At the DFT (r2SCAN) level, Sn₂CuLa (Cmcm) shows a crystallographic density Dx of 7.46 g/cm³, an energy above the convex hull of competing phases of -1 meV/atom, a cohesive energy (E_coh) of 4.19 eV per atom and a DOS at EF of 0.25 per eV per atom.